First-principles data

Sr2La2MgMnO8 [C2/m, No. 12] was studied in r2SCAN+U, where its E(VB) − E(VB−1) in the spin channel of the valence-band maximum equals 0.07 eV. Within r2SCAN+U, Na2CoSi4O10 [P-1, No. 2] is found to have an E(VB) − E(VB−1) in the spin channel of the valence-band maximum of 0.04 eV and an energy offset to the valence-band maximum of the other spin channel of 0.28 eV. InTiIrO6 [P42nm, No. 102] was studied in r²SCAN, where its E(VB) − E(VB−1) in the spin channel of the valence-band maximum equals 0.04 eV. Within r²SCAN, perovskite GdGaO3 is found to have an E(VB) − E(VB−1) in the spin channel of the valence-band maximum of 0.00 eV. Rb2MgPu3O12 [R-3m, No. 166] was studied in r²SCAN, where its E(VB) − E(VB−1) in the spin channel of the valence-band maximum equals 0.50 eV. Within r2SCAN+U+rVV10, CaFe2Br8 [C2/m, No. 12] is found to have an E(VB) − E(VB−1) in the spin channel of the valence-band maximum of 0.00 eV. Within r²SCAN, CeCuSbH [P3m1, No. 156] is found to have an E(VB) − E(VB−1) in the spin channel of the valence-band maximum of 0.11 eV. Within r2SCAN+U+rVV10, MnGe3I8 [R-3m, No. 166] is found to have an E(VB) − E(VB−1) in the spin channel of the valence-band maximum of 0.00 eV. Within r2SCAN+U, CaZnVF6 [P-31c, No. 163] is found to have an E(VB) − E(VB−1) in the spin channel of the valence-band maximum of 0.00 eV. Within r2SCAN+rVV10, Na2MnTe2 [Ibam] is found to have an E(VB) − E(VB−1) in the spin channel of the valence-band maximum of 0.00 eV. Li3CrPu2S6 [C2/m] was studied in r²SCAN, where its E(VB) − E(VB−1) in the spin channel of the valence-band maximum equals 0.03 eV. Within r²SCAN, Mg2PuN3 [Pnma, No. 62] is found to have an E(VB) − E(VB−1) in the spin channel of the valence-band maximum of 0.04 eV. PuP5 [P21/m, No. 11] was studied in r²SCAN, where its E(VB) − E(VB−1) in the spin channel of the valence-band maximum equals 0.16 eV. CsLuMnSe3 [Cmcm, No. 63] was studied in r2SCAN+rVV10, where its E(VB) − E(VB−1) in the spin channel of the valence-band maximum equals 0.00 eV. Sr2NiTeO6 [Fm-3m, No. 225] was studied in r2SCAN+U, where its E(VB) − E(VB−1) in the spin channel of the valence-band maximum equals 0.00 eV. Within r2SCAN+U, In2CrWO8 [Cmmm] is found to have an E(VB) − E(VB−1) in the spin channel of the valence-band maximum of 0.37 eV.